Computed values

formula  system  method  remark  ω_max(Γ) [cm-1]
monoclinic NaOH  +1% equibiaxial strain in (001)  GGA-PBEsol  without LO-TO splitting  3673